DFT results

| Formula | Symmetry | System | Functional | Remark | Result |
|---|---|---|---|---|---|
| HfAg2BaTe4 | Cmm2 | at 4 gigapascals | PBEsol | doubtful | hole eff. mass (directional harmonic avg.) 0.431 mₑ |
| LaScNb2O8 | C2 | - | r2SCAN | - | hole eff. mass (directional harmonic avg.) 1.946 mₑ |
| Cu2TlBr3 | Cmcm | - | PBE | - | hole eff. mass (directional harmonic avg.) 1.147 mₑ |
| SnTi2Sr3O9 | P-3m1 | - | mBJ | - | hole eff. mass (directional harmonic avg.) 1.371 mₑ |
| ScGaLu2O6 | P-6m2 | [1-100] axis strained uniaxially by +1.5% | vdW-DF2 | - | hole eff. mass (directional harmonic avg.) 1.380 mₑ |
| sulvanite-type copper tantalum selenide | - | [111] axis strained uniaxially by +0.8% | optB88-vdW | - | hole eff. mass (directional harmonic avg.) 0.641 mₑ; strain energy E_s 0.187 meV per atom; uniaxial stress σ (positive in tension) 0.354 GPa |
| Sn3SiO8 | Cmmm | at 20 GPa | LDA | - | hole eff. mass (directional harmonic avg.) 1.440 mₑ |
| AlGa5P6 | P3m1 | - | LDA | - | hole eff. mass (directional harmonic avg.) 0.248 mₑ |